DFT results

[DD-r2SCAN] monoclinic hafnium dioxide [P21/c], O self-interstitial (O_i), net spin 1 μB at charge -1 and 0 μB at charge -2 (remark: one charge is never the lowest (negative U); such values missed their lab check): relaxation energy (charge -1, from the geometry of charge -2) = 1.63 eV, Huang Rhys factor (charge -1, from the geometry of charge -2) = 56, effective phonon energy (charge -1, along the -1/-2 configuration coordinate) = 25 meV, relaxation energy (charge -2, from the geometry of charge -1) = 1.97 eV, Huang Rhys factor (charge -2, from the geometry of charge -1) = 64, effective phonon energy (charge -2, along the -1/-2 configuration coordinate) = 28 meV